DFT results

La-Ca-Al compound La2CaAl in P4/mmm
functional: OFR2
density of states within about 0.2 eV of the Fermi level: 1.421 states/eV per atom
mean Fermi velocity: 2.251 10⁵ m/s